hybrid DFT (HSE06) gives the ZrIn2Ga(1 0 0) surface (space group I4/mmm, No. 139) (8.2 Å slab) (remark: doubtful: it includes the strain energy of another functional's geometry) a surface formation energy of 1.4 J m⁻².
hybrid DFT (HSE06) predicts that the (11-20) surface of Hf4C2SiGe (space group P-6m2) (4.9 Å film) has a calculated band-gap energy of 0.0 eV.
DFT (r2SCAN) predicts that YGaSe2 (space group R-3m) has an electron effective mass m* of 0.57 m_e.
hybrid DFT (HSE06) gives ScZr2P (space group Cmcm, No. 63) (remark: doubtful: it includes the strain energy of another functional's geometry) a ΔEf of -0.9 eV/atom.
DFT (r2SCAN) predicts that a neutral In-on-S antisite in Sc3InS (space group Pm-3m) (40-atom cell) has an electronic density of states near the Fermi level (within about 0.4 eV) of 0.531 states/eV per atom.
DFT (r2SCAN) predicts that Ge substituting for P (site 2 of 2) in lithium titanium pyrophosphate (space group P21, No. 4) (substituted fraction x = 1/8) has a unit-cell parameter a of 4.930 angstrom, a b-axis length of 8.168 angstrom, a lattice constant c of 7.056 angstrom, an average distance from the impurity site to the 4 nearest atoms of 1.743 angstrom and a relative variation of the volume per atom of 0.051 %.
rVV10 gives Ag substituting for Ir in IrCoSi (space group P4/nmm, No. 129) (substituted fraction x = 1/8) an electronic density of states near the Fermi level (within about 0.4 eV) of 1.023 states/eV per atom.
BLYP predicts that Zr substituting for Hf in Hf6O (space group R-3, No. 148) (substituted fraction x = 1/24) has an electronic density of states near the Fermi level (within about 0.4 eV) of 0.620 states/eV per atom.
hybrid DFT (HSE06) predicts that Se substituting for S (4-fold site) in Nb6SnS8 (space group P-3, No. 147) (substituted fraction x = 1/24) has a ΔE_sub of 0.4 eV.
N12 predicts that the CuAu5Sn4(1 1 0) surface (space group I4, No. 79) (11.8 Å slab) (remark: doubtful: it includes the strain energy of another functional's geometry) has a surface formation energy of 0.5 J m⁻².
DFT (PBEsol) predicts that MgFeRhPt (space group F-43m, No. 216) has a ΔEf of -0.3 eV/atom.
DFT (r2SCAN) gives Ir substituting for Pd (site 1 of 3) in Pd4Ni2Ge2Si (space group Amm2) (1 in 16) a ΔE_sub of 0.6 eV.